{"formula": "BaYPb", "sg": "I4/mmm", "xc": "DFT (r2SCAN)", "atomic volume [Å3/atom]": 38.3}